Simulation summary

DFT-r2SCAN gives a Ga atom (bonded to 4 O; 3.65 Å from the defect) at interstitial H (charge +1; as a hydroxyl; nearest metals Ga at 2.3 Å, Zn at 2.5 Å, Zn at 2.7 Å, In at 2.8 Å and In at 3.5 Å) in a-InGaZnO<sub>4</sub> model prepared by cooling at 270 K/ps (remark: such values missed their lab check; a learned potential made the glass; includes a lasting rearrangement of the glass) a nuclear quadrupole coupling constant C_Q of ⁷¹Ga of 10.4 MHz and an asymmetry parameter η of the electric field gradient tensor of 0.16.